DFT results

DFT (PBE) gives ZnAuMn2 (space group P4/mmm) (uniaxial strain ∥ [110]: +2.25%) (remark: not the ground state) a unit-cell edge length a of 3.224 Å, a c-axis length of 5.958 Å, a mass density of 9.981 g/cm³, an average nearest-neighbor distance of 2.694 Å, a distance from gold to the closest atom in its first coordination shell of 2.751 Å and a largest Au–ligand distance in the first coordination shell of 3.224 Å.
DFT (r2SCAN) predicts that CuBiBr4 (space group Cmmm) has a me* of 0.36 mₑ.
PET-OMat-S+D3(BJ) (machine-learned potential) predicts that Ga4P2AsSb (space group Pm) (at the lattice parameters of In4P2AsSb) has a shear modulus (VRH average) of 29.08 GPa, a Hill-averaged Young's modulus of 57.88 GPa, a ν (Hill average) of -0.005, an isotropic aggregate VP of 3.852 km/s, a S-wave velocity of the polycrystalline material of 2.731 km/s and a Debye temperature from elastic constants of 288.1 K.
SevenNet-l3i5 (machine-learned potential) gives Al3GaP2Sb2 (space group R3m) a V/N of 25 Å³ per atom.